{"compound": "amorphous InGaZnO4 with 6.9 OH per nm²", "system": "reaction O-H* + ZrCl4 → O-ZrCl3* + HCl (first ligand exchange), 1.16 nm² cell", "method": "r2SCAN+rVV10", "remark": "one patch of a glass that a learned potential made; other bonds change too", "newly formed Zr–O bond distance in the final state [Å]": 1.91}